Simulation summary

Compound & Symmetry & Case & Theory & Computed E_gap [eV] & measured \\
\hline
SnGeSi4 & #119 & (001) plane strained biaxially by -2.25%, remaining dimensions unchanged & HSE06 & 0.73 & - \\
In2S2Se & Cc & - & HISS+SOC & 2.60 & - \\
strontium tin vanadium oxide SrSnV2O8 & #164 & - & DD-RSH-CAM & 6.87 & - \\
strontium calcium bromide Sr3CaBr8 & #139 & uniaxial strain ∥ [001]: +3% & B1WC & 4.96 & - \\
YBO3 & P21/m & - & HSE06 & 6.17 & - \\
SnAs2O6F2 & #164 & - & DD-RSH-CAM & 7.10 & - \\
BiSbSe3 & #31 & - & M06 & 2.03 & - \\
Ta-Pd compound TaPd2 & #71 & -2.25% equibiaxial strain in (100) & HSE06 & 0.00 & - \\
lead mercury telluride PbHg3Te4 & #215 & - & r²SCAN50 & 2.10 & - \\
potassium gold fluoride KAuF4 & #140 & - & DD-RSH-CAM & 9.14 & - \\
Hf-Pd-Ag-Ga compound HfPdAgGa & #216 & - & MS-PBEl & 0.00 & - \\
W-Mo compound WMo2 & #67 & using the NbMo2 cell parameters & LDA & 0.00 & - \\
cesium palladium hydride Cs2PdH4 & #136 & uniaxial strain ∥ [001]: +2.4% & B3PW91 & 4.59 & - \\
CdZnTe2 & P3m1 & - & evGW0@PBEsol & 1.55 & - \\
chalcopyrite CuGaTe2 & I-42d & - & RS-DDH & 1.04 & band gap = 1.24 eV (chalcopyrite) \\
yttrium hafnium zirconium nitride YHfZr2N & #123 & - & r2SCAN & 0.00 & - \\